DFT (r2SCAN) predicts that intermetallic LaZn9In2 (R-3m, No. 166) has a spectral position of the reflectivity minimum of 420 nm and a reflectivity at the dip of 72 %.
DFT (r2SCAN) gives Ba2Pt4GeAs3 (P-4m2, No. 115) a computed band gap E_g of 0.00 eV.
DFT (r2SCAN) predicts that Zr6PdSb2 (zirconium palladium antimonide) (P-62m, No. 189) has a per-atom electron population of the occupied Sb(5p) states of 3.6 and an occupied Sb 5p band center relative to the Fermi level of -3.63 eV.
DFT (r2SCAN) gives AuGaS2 (gold gallium sulfide) (R-3m, No. 166) an incompressibility of 82 GPa.
DFT (r2SCAN) predicts that Cu2InS3 (copper indium sulfide) (Cc, No. 9) has a density of states at the Fermi level of 0.49 per eV per atom.
DFT (r2SCAN) gives Cu2MgMnS4 (I-42m) a ρλ figure of merit along the worst transport axis of 48.0 ×10⁻¹⁶ Ω m² and a current spin polarization of 100 %.
DFT (r2SCAN) predicts that intermetallic Mg5Ga4Sn (P4/mmm, No. 123) (remark: metallic, and in good metals electrons carry most of the heat) has a bulk-to-shear modulus ratio of 2.87, a longitudinal wave speed c_L of 4.19 km s⁻¹, a transverse sound velocity of 2.04 km s⁻¹, a mean sound velocity v_m of 2.30 km s⁻¹, a T_Debye of 254 K and a lower limit of lattice thermal conductivity of 0.63 W/mK.
DFT (r2SCAN) predicts that Ba2CuSbO6 (I4/mmm, No. 139) has a formation enthalpy of -2.01 eV/atom.
r2SCAN shifted to the HSE06 gap gives BaSrMgSi2O7 (P21) an index of refraction along b at a wavelength of 589 nm of 1.66, a c-axis refractive index at 589 nm of 1.66 and a refractive index along the a axis at 589 nm of 1.67.
r2SCAN+rVV10 predicts that RbCeScSe5 (rubidium cerium scandium selenide) (Cmcm, No. 63) has a volume per atom of 27.5 Å³/atom.
r2SCAN+rVV10 gives BaMg2Bi2 (I4/mmm) an incompressibility of 36 GPa.
DFT (r2SCAN) predicts that NaS3 (sodium sulfide) (P21/c, No. 14) has a m*_h (17° off [101]) of 0.79 mₑ, an effective mass of holes in the b direction of 1.8 mₑ and a m*_h (17° off [10−1]) of 2.5 mₑ.